Calculated properties

At the r²SCAN on r²SCAN+rVV10 geometries level, a Cl atom (bonded to Zr) of intact adsorbed ZrCl4 on β-Si3N4(0001) with 6.0 NH2 and 6.0 NH per nm² (coverage 0.67 per nm²) (remark: less sure, as electrons probably drifted into a level that the hole pulls down) shows a final-state partial charge on Cl from Bader analysis, including the charge of the core hole of 0.08 e and an adsorbate Bader electron gain in the core-hole state (overstates charge transfer) of 0.18.

At the r²SCAN on r²SCAN+rVV10 geometries level, a Cl atom (in Cl3Hf; bonded to Hf) of the adsorbed product of the step HfCl4 → HfCl3* + Cl* on adsorbate-free Ru(0001) (coverage 0.99 per nm²) (remark: the product may have lower forms) shows a Bader atomic charge q(Cl) in the electronic ground state of -0.63 e, a final-state partial charge on Cl from Bader analysis, including the charge of the core hole of 0.03 e and an adsorbate Bader electron gain in the core-hole state (overstates charge transfer) of 0.71.

At the r²SCAN on r²SCAN+rVV10 geometries level, a Cl atom (in Cl3Zr; bonded to Zr; accepting an H bond from O; Cl-Zr 2.42 Å; one of 2 alike) of the adsorbed product of the step O-H* + ZrCl4 → O-ZrCl3* + HCl on hydroxylated α-Al2O3(0001) surface with 15.3 bridging OH groups per nm² (coverage 0.73 per nm²) (remark: the product may have lower forms) shows a Bader atomic charge q(Cl) in the electronic ground state of -0.67 e, a final-state partial charge on Cl from Bader analysis, including the charge of the core hole of 0.06 e, an adsorbate Bader electron gain in the core-hole state (overstates charge transfer) of 0.19 and a range (max − min) of Cl 2p3/2 shifts over like atoms in the initial-state approximation of 0.13 eV.

At the r²SCAN on r²SCAN+rVV10 geometries level, a Cl atom (bonded to Zr; one of 4 alike) of intact adsorbed ZrCl4 on α-quartz SiO2(0001) with 9.7 geminal silanols per nm² (coverage 0.70 per nm²) shows a Bader atomic charge q(Cl) in the electronic ground state of -0.58 e, a final-state partial charge on Cl from Bader analysis, including the charge of the core hole of 0.10 e, an adsorbate Bader electron gain in the core-hole state (overstates charge transfer) of 0.11 and a range (max − min) of Cl 2p3/2 shifts over like atoms in the initial-state approximation of 0.09 eV.

At the r²SCAN on r²SCAN+rVV10 geometries level, a surface Cl atom (bonded to Zr of the adsorbate; 0.2 Å above the adsorbate-free surface's top heavy atom) beside reacted Zr(NMe2)4 (split into C6H18ClN3Zr (with Cl from the slab, with no bond to the surface) and C2H6N (on Si)) on Cl-covered Si(100)-p(2×1) with all dimers doubly occupied (one Cl per dimer Si) (coverage 0.85 per nm²) (remark: other products may be lower) shows a Bader atomic charge q(Cl) in the electronic ground state of -0.70 e and a final-state partial charge on Cl from Bader analysis, including the charge of the core hole of -0.04 e.